[rev-vdW-DF2] ordered BaGaAlSe3.5S0.5 (No. 8): electron effective mass = 0.32 m_e
[PBEsol] ordered In0.25Ga0.75P0.75As0.25 (No. 156): lowest optical phonon at the zone centre (negative if imaginary) = 49.26 cm⁻¹, mean lattice thermal conductivity at 300 K = 31.41 W/(m K), lattice thermal conductivity across the c axis at 300 K = 34.43 W/(m K), mean lattice thermal conductivity at 300 K with a single isotope of each element = 32.20 W/(m K)